SrCuInSe3 in P2_1/m, no. 11 | HSE06 | computed band gap E_g 1.10 eV
LaY2Ga in P4/mmm, no. 123 | PET-MAD-S 1.6 (machine-learned potential) (remark: without LO-TO splitting) | top zone-centre optical mode 147 cm⁻¹
Ru3Ga in Fm-3m, no. 225 | HSE12s | computed band gap E_g 0.00 eV
TiAgAu in I4mm, no. 107 | LDA | total magnetic moment per atom 0.09 μ_B/atom
Na2Pt3Te4 in Fmmm, no. 69 | r²SCAN | D(E) averaged from about 0.2 eV below to about 0.2 eV above E_F 0.177 states/eV per atom
TiNbAu in P4/nmm, no. 129, +2.4% strain along [100], no Poisson relaxation | PBEsol | D(E) averaged from about 0.2 eV below to about 0.2 eV above E_F 0.923 states/eV per atom | strain energy 6.427 meV/atom | uniaxial stress (+ tensile, − compressive) 5.068 GPa
TaNbMo10 in C2/m, no. 12 | rVV10 (remark: doubtful: it includes the strain energy of another functional's geometry) | energy of mixing ΔE_mix (reference states: NbMo5 and TaMo5, both in space group Cmmm) 0.011 meV/atom
LaYMn2Rh2P4 in C222, no. 21 | PBEsol | D(E) averaged from about 0.2 eV below to about 0.2 eV above E_F 0.491 states/eV per atom | modulus of rigidity (Hill average) 93.80 GPa | Young's modulus E in the Hill approximation 231.1 GPa | VRH Poisson's ratio 0.232 | longitudinal acoustic velocity (polycrystalline average) 6.080 km s⁻¹ | polycrystalline shear wave velocity 3.593 km s⁻¹